DFT results

| compound | symmetry | method | net magnetization [μB per atom] |
|---|---|---|---|
| KFeOF2 | Imma | r2SCAN+U | 0.00 |
| BaSrPtH6 | Aea2 | DFT (r2SCAN) | 0.00 |